DFT results

mTASK run on CsRbPtH4 (I-4m2) finished: effective mass of electrons = 0.88 m_e